{"formula": "monoclinic HfO2", "sg": "P21/c, #14", "case": "Ta_Hf center, charge 0, spin 1/2, about C1 symmetry, nucleus: Ta with 7 O at 2.01 to 2.22 Å, part of the defect and with the most spin", "xc": "HSE", "remark": "transition-metal guests' couplings missed their lab check; much of the isotropic part may be the PAW potential's error; the PAW potential made test molecules' isotropic parts too large; the orbital term is left out, and may be large; the isotropic part lacks core polarization; in a test radical the isotropic part was over 25% off the all-electron value", "¹⁸¹Ta principal hyperfine constant of smallest magnitude [MHz]": -315, "tantalum-181 hyperfine A-tensor principal value of intermediate magnitude [MHz]": -496, "¹⁸¹Ta hyperfine tensor principal value of largest magnitude [MHz]": -595}